DFT results

C in place of Si close to the boundary between the SiO2 film and the 4H-SiC(11-20) substrate, distance to interface 2 = 4.8 Å, in a-SiO2, O coordination number 4 by TASK (remark: one site in one model; shallow levels aren't counted) -> stable net charge throughout the forbidden gap of the 4H polytype of SiC 0.00 e
oxygen-vacancy complex with 2 fluorine atoms near the interface of Al2O3-capped 4H-SiC(0001), depth 0.8 Å from interface 1 into amorphous Al2O3, 4H-SiC Si face (0001) by r2SCAN meta-GGA (remark: one site in one model; shallow levels aren't counted; includes a wider rearrangement of the stack) -> stable net charge throughout the forbidden gap of the 4H polytype of SiC 0.00 e